Computed values

Calculations on aqueous [Pb(C3H4N2)(OH)(H2O)2]⁺ (seesaw, singlet, ligand bound by 1 ring N, protonated at ring N; ligand, in any protonation state: imidazole) with B3LYP-D4/C-PCM with no outer waters yield a lead–ring nitrogen bond length of 2.456 Å, a Pb–O(hydroxo) bond length of 2.232 Å, a shortest Pb–O_w bond distance of 2.637 Å and a length of the longest lead–water bond of 2.655 Å.